DFT results

According to r2SCAN with spin–orbit coupling, orthorhombic Ca2Pd2Cd (Immm, no. 71) (r2SCAN-relaxed structure, a < b < c) has a ballistic-limit conductance per cross-sectional area, current crossing the (001) plane of 0.398 ×10¹⁵ S/m², a ballistic-limit conductance per cross-sectional area, current crossing the (100) plane of 0.604 ×10¹⁵ S/m², a ballistic-limit conductance per cross-sectional area, current crossing the (010) plane of 0.507 ×10¹⁵ S/m², a ballistic-limit conductance per cross-sectional area, current crossing the (110) plane of 0.586 ×10¹⁵ S/m², a ballistic-limit conductance per cross-sectional area, current crossing the (101) plane of 0.601 ×10¹⁵ S/m² and a ballistic-limit conductance per cross-sectional area, current crossing the (011) plane of 0.490 ×10¹⁵ S/m².

According to DFT (PBEsol), tetragonal CaRu2As2 (I4/mmm, no. 139) (cell and coordinates from the r²SCAN meta-GGA) has a ballistic-limit conductance per cross-sectional area, current crossing the (001) plane of 0.451 ×10¹⁵ S/m², a ballistic-limit conductance per cross-sectional area, current crossing the (100) plane of 0.325 ×10¹⁵ S/m², a ballistic-limit conductance per cross-sectional area, current crossing the (110) plane of 0.314 ×10¹⁵ S/m², a ballistic-limit conductance per cross-sectional area, current crossing the (101) plane of 0.341 ×10¹⁵ S/m² and a ballistic-limit conductance per cross-sectional area, current crossing the (111) plane of 0.325 ×10¹⁵ S/m².

According to DFT (r2SCAN), hexagonal HfRuGe (P-62m, no. 189) (cell and coordinates from the r²SCAN meta-GGA) has a ballistic-limit conductance per cross-sectional area, current crossing the (0001) plane of 0.754 ×10¹⁵ S/m², a ballistic-limit conductance per cross-sectional area, current crossing the (10-10) plane of 0.184 ×10¹⁵ S/m², a ballistic-limit conductance per cross-sectional area, current crossing the (11-20) plane of 0.181 ×10¹⁵ S/m² and a ballistic-limit conductance per cross-sectional area, current crossing the (10-11) plane of 0.652 ×10¹⁵ S/m².

At the hybrid DFT (HSE06) level, CaNiGa2 (Cmcm) (r2SCAN structure, axes a < c < b) shows a ballistic-limit conductance per cross-sectional area, current crossing the (001) plane of 0.681 ×10¹⁵ S/m², a ballistic-limit conductance per cross-sectional area, current crossing the (100) plane of 0.601 ×10¹⁵ S/m², a ballistic-limit conductance per cross-sectional area, current crossing the (010) plane of 0.427 ×10¹⁵ S/m², a ballistic-limit conductance per cross-sectional area, current crossing the (110) plane of 0.592 ×10¹⁵ S/m², a ballistic-limit conductance per cross-sectional area, current crossing the (101) plane of 0.625 ×10¹⁵ S/m² and a ballistic-limit conductance per cross-sectional area, current crossing the (011) plane of 0.638 ×10¹⁵ S/m².

According to hybrid DFT (HSE06), hexagonal YPtIn (P-62m, no. 189) (cell and coordinates from the r²SCAN meta-GGA) has a ballistic-limit conductance per cross-sectional area, current crossing the (0001) plane of 0.620 ×10¹⁵ S/m², a ballistic-limit conductance per cross-sectional area, current crossing the (10-10) plane of 0.371 ×10¹⁵ S/m², a ballistic-limit conductance per cross-sectional area, current crossing the (11-20) plane of 0.377 ×10¹⁵ S/m² and a ballistic-limit conductance per cross-sectional area, current crossing the (10-11) plane of 0.611 ×10¹⁵ S/m².

At the DFT (PBEsol) level, LiSr2Ge3 (Fmmm) (r2SCAN structure, axes a < b < c) shows a ballistic-limit conductance per cross-sectional area, current crossing the (111) plane of 0.119 ×10¹⁵ S/m².

At the hybrid DFT (HSE06) level, Li2AgSn2 (I41/amd) (r2SCAN structure) shows a ballistic-limit conductance per cross-sectional area, current crossing the (001) plane of 0.261 ×10¹⁵ S/m², a ballistic-limit conductance per cross-sectional area, current crossing the (100) plane of 0.368 ×10¹⁵ S/m², a ballistic-limit conductance per cross-sectional area, current crossing the (110) plane of 0.348 ×10¹⁵ S/m², a ballistic-limit conductance per cross-sectional area, current crossing the (101) plane of 0.368 ×10¹⁵ S/m² and a ballistic-limit conductance per cross-sectional area, current crossing the (111) plane of 0.348 ×10¹⁵ S/m².

At the DFT (PBEsol) level, orthorhombic CaNiIn4 (Cmcm, no. 63) (r2SCAN cell and atomic positions, with b > c > a) shows a ballistic-limit conductance per cross-sectional area, current crossing the (001) plane of 0.460 ×10¹⁵ S/m², a ballistic-limit conductance per cross-sectional area, current crossing the (100) plane of 0.548 ×10¹⁵ S/m², a ballistic-limit conductance per cross-sectional area, current crossing the (010) plane of 0.395 ×10¹⁵ S/m², a ballistic-limit conductance per cross-sectional area, current crossing the (110) plane of 0.544 ×10¹⁵ S/m², a ballistic-limit conductance per cross-sectional area, current crossing the (101) plane of 0.525 ×10¹⁵ S/m² and a ballistic-limit conductance per cross-sectional area, current crossing the (011) plane of 0.465 ×10¹⁵ S/m².

At the r2SCAN with spin–orbit coupling level, SrAuCd (Pnma) (r2SCAN structure, axes b < a < c) shows a ballistic-limit conductance per cross-sectional area, current crossing the (001) plane of 0.309 ×10¹⁵ S/m², a ballistic-limit conductance per cross-sectional area, current crossing the (100) plane of 0.316 ×10¹⁵ S/m², a ballistic-limit conductance per cross-sectional area, current crossing the (010) plane of 0.415 ×10¹⁵ S/m², a ballistic-limit conductance per cross-sectional area, current crossing the (110) plane of 0.422 ×10¹⁵ S/m², a ballistic-limit conductance per cross-sectional area, current crossing the (101) plane of 0.322 ×10¹⁵ S/m² and a ballistic-limit conductance per cross-sectional area, current crossing the (011) plane of 0.408 ×10¹⁵ S/m².

According to r2SCAN with spin–orbit coupling, orthorhombic TaCoSi (Pnma, no. 62) (DFT-r2SCAN optimised structure, b0 < a0 < c0) has a ballistic-limit conductance per cross-sectional area, current crossing the (001) plane of 0.119 ×10¹⁵ S/m², a ballistic-limit conductance per cross-sectional area, current crossing the (100) plane of 0.110 ×10¹⁵ S/m², a ballistic-limit conductance per cross-sectional area, current crossing the (010) plane of 0.157 ×10¹⁵ S/m², a ballistic-limit conductance per cross-sectional area, current crossing the (110) plane of 0.148 ×10¹⁵ S/m², a ballistic-limit conductance per cross-sectional area, current crossing the (101) plane of 0.115 ×10¹⁵ S/m² and a ballistic-limit conductance per cross-sectional area, current crossing the (011) plane of 0.151 ×10¹⁵ S/m².

At the r2SCAN with spin–orbit coupling level, hexagonal Zr3Al3C5 (P63/mmc, no. 194) (cell and coordinates from the r²SCAN meta-GGA) shows a ballistic-limit conductance per cross-sectional area, current crossing the (0001) plane of 0.0347 ×10¹⁵ S/m², a ballistic-limit conductance per cross-sectional area, current crossing the (10-10) plane of 0.284 ×10¹⁵ S/m², a ballistic-limit conductance per cross-sectional area, current crossing the (11-20) plane of 0.286 ×10¹⁵ S/m² and a ballistic-limit conductance per cross-sectional area, current crossing the (10-11) plane of 0.283 ×10¹⁵ S/m².

At the hybrid DFT (HSE06) level, tetragonal PdTl2 (I4/mcm, no. 140) (cell and coordinates from the r²SCAN meta-GGA) shows a ballistic-limit conductance per cross-sectional area, current crossing the (001) plane of 0.467 ×10¹⁵ S/m², a ballistic-limit conductance per cross-sectional area, current crossing the (100) plane of 0.532 ×10¹⁵ S/m², a ballistic-limit conductance per cross-sectional area, current crossing the (110) plane of 0.515 ×10¹⁵ S/m², a ballistic-limit conductance per cross-sectional area, current crossing the (101) plane of 0.484 ×10¹⁵ S/m² and a ballistic-limit conductance per cross-sectional area, current crossing the (111) plane of 0.510 ×10¹⁵ S/m².

According to r2SCAN with spin–orbit coupling, orthorhombic Ba3Al2Ge2 (Immm, no. 71) (r2SCAN-relaxed structure, a < b < c) has a ballistic-limit conductance per cross-sectional area, current crossing the (111) plane of 0.220 ×10¹⁵ S/m².

According to LAK, cubic PtAg3 (Pm-3m, no. 221) (cell and coordinates from the r²SCAN meta-GGA) has a ballistic-limit conductance per cross-sectional area, current crossing the (001) plane of 0.691 ×10¹⁵ S/m², a ballistic-limit conductance per cross-sectional area, current crossing the (110) plane of 0.724 ×10¹⁵ S/m² and a ballistic-limit conductance per cross-sectional area, current crossing the (111) plane of 0.708 ×10¹⁵ S/m².

According to hybrid DFT (HSE06), tetragonal BaPd2P4 (I4/mmm, no. 139) (cell and coordinates from the r²SCAN meta-GGA) has a ballistic-limit conductance per cross-sectional area, current crossing the (001) plane of 0.150 ×10¹⁵ S/m², a ballistic-limit conductance per cross-sectional area, current crossing the (100) plane of 0.190 ×10¹⁵ S/m², a ballistic-limit conductance per cross-sectional area, current crossing the (110) plane of 0.198 ×10¹⁵ S/m², a ballistic-limit conductance per cross-sectional area, current crossing the (101) plane of 0.178 ×10¹⁵ S/m² and a ballistic-limit conductance per cross-sectional area, current crossing the (111) plane of 0.184 ×10¹⁵ S/m².

At the LAK level, ZrNiGa (P-62m) (r2SCAN structure) shows a ballistic-limit conductance per cross-sectional area, current crossing the (0001) plane of 0.573 ×10¹⁵ S/m², a ballistic-limit conductance per cross-sectional area, current crossing the (10-10) plane of 0.0719 ×10¹⁵ S/m², a ballistic-limit conductance per cross-sectional area, current crossing the (11-20) plane of 0.0728 ×10¹⁵ S/m² and a ballistic-limit conductance per cross-sectional area, current crossing the (10-11) plane of 0.495 ×10¹⁵ S/m².

According to DFT (r2SCAN), orthorhombic TiIrGe (Pnma, no. 62) (DFT-r2SCAN optimised structure, b0 < a0 < c0) has a ballistic-limit conductance per cross-sectional area, current crossing the (001) plane of 0.512 ×10¹⁵ S/m², a ballistic-limit conductance per cross-sectional area, current crossing the (100) plane of 0.377 ×10¹⁵ S/m², a ballistic-limit conductance per cross-sectional area, current crossing the (010) plane of 0.415 ×10¹⁵ S/m², a ballistic-limit conductance per cross-sectional area, current crossing the (110) plane of 0.392 ×10¹⁵ S/m², a ballistic-limit conductance per cross-sectional area, current crossing the (101) plane of 0.451 ×10¹⁵ S/m² and a ballistic-limit conductance per cross-sectional area, current crossing the (011) plane of 0.454 ×10¹⁵ S/m².

At the r2SCAN with spin–orbit coupling level, orthorhombic LaNiSn (Pnma, no. 62) (crystal structure from r²SCAN, cell edges b, c, a in order of increasing length) shows a ballistic-limit conductance per cross-sectional area, current crossing the (001) plane of 0.260 ×10¹⁵ S/m², a ballistic-limit conductance per cross-sectional area, current crossing the (100) plane of 0.360 ×10¹⁵ S/m², a ballistic-limit conductance per cross-sectional area, current crossing the (010) plane of 0.344 ×10¹⁵ S/m², a ballistic-limit conductance per cross-sectional area, current crossing the (110) plane of 0.340 ×10¹⁵ S/m², a ballistic-limit conductance per cross-sectional area, current crossing the (101) plane of 0.320 ×10¹⁵ S/m² and a ballistic-limit conductance per cross-sectional area, current crossing the (011) plane of 0.315 ×10¹⁵ S/m².

According to hybrid DFT (HSE06), orthorhombic YPb2 (Cmcm, no. 63) (r2SCAN-relaxed structure, c < a < b) has a ballistic-limit conductance per cross-sectional area, current crossing the (001) plane of 0.600 ×10¹⁵ S/m², a ballistic-limit conductance per cross-sectional area, current crossing the (100) plane of 0.463 ×10¹⁵ S/m², a ballistic-limit conductance per cross-sectional area, current crossing the (010) plane of 0.402 ×10¹⁵ S/m², a ballistic-limit conductance per cross-sectional area, current crossing the (110) plane of 0.461 ×10¹⁵ S/m², a ballistic-limit conductance per cross-sectional area, current crossing the (101) plane of 0.518 ×10¹⁵ S/m² and a ballistic-limit conductance per cross-sectional area, current crossing the (011) plane of 0.593 ×10¹⁵ S/m².

According to hybrid DFT (HSE06), orthorhombic Zr5Pd9P7 (Amm2, no. 38) (r2SCAN cell and atomic positions, with b > c > a) has a ballistic-limit conductance per cross-sectional area, current crossing the (001) plane of 0.143 ×10¹⁵ S/m², a ballistic-limit conductance per cross-sectional area, current crossing the (100) plane of 0.152 ×10¹⁵ S/m², a ballistic-limit conductance per cross-sectional area, current crossing the (010) plane of 0.102 ×10¹⁵ S/m², a ballistic-limit conductance per cross-sectional area, current crossing the (110) plane of 0.152 ×10¹⁵ S/m², a ballistic-limit conductance per cross-sectional area, current crossing the (101) plane of 0.162 ×10¹⁵ S/m² and a ballistic-limit conductance per cross-sectional area, current crossing the (011) plane of 0.142 ×10¹⁵ S/m².

According to TASK, Ca2Pd3Ge (R-3m) (remark: not checked against measurements) has a ballistic-limit conductance per cross-sectional area, current crossing the (0001) plane of 0.440 ×10¹⁵ S/m², a ballistic-limit conductance per cross-sectional area, current crossing the (10-10) plane of 0.315 ×10¹⁵ S/m², a ballistic-limit conductance per cross-sectional area, current crossing the (11-20) plane of 0.318 ×10¹⁵ S/m², a ballistic-limit conductance per cross-sectional area, current crossing the (10-11) plane of 0.332 ×10¹⁵ S/m² and an average Sharvin conductance per unit area over all plane orientations of 0.369 ×10¹⁵ S/m².

At the LAK level, beta-zirconium monosilicide (Cmcm, no. 63) (remark: not checked against measurements) shows a ballistic-limit conductance per cross-sectional area, current crossing the (111) plane of 0.312 ×10¹⁵ S/m² and an average Sharvin conductance per unit area over all plane orientations of 0.321 ×10¹⁵ S/m².

At the r2SCAN with spin–orbit coupling level, tetragonal Ta5As4 (I4/m, no. 87) (cell and coordinates from the r²SCAN meta-GGA) shows a ballistic-limit conductance per cross-sectional area, current crossing the (001) plane of 0.265 ×10¹⁵ S/m², a ballistic-limit conductance per cross-sectional area, current crossing the (100) plane of 0.167 ×10¹⁵ S/m², a ballistic-limit conductance per cross-sectional area, current crossing the (110) plane of 0.164 ×10¹⁵ S/m², a ballistic-limit conductance per cross-sectional area, current crossing the (101) plane of 0.255 ×10¹⁵ S/m² and a ballistic-limit conductance per cross-sectional area, current crossing the (111) plane of 0.248 ×10¹⁵ S/m².

At the hybrid DFT (HSE06) level, orthorhombic TiCuGe (Pnma, no. 62) (DFT-r2SCAN optimised structure, b0 < a0 < c0) shows a ballistic-limit conductance per cross-sectional area, current crossing the (111) plane of 0.360 ×10¹⁵ S/m².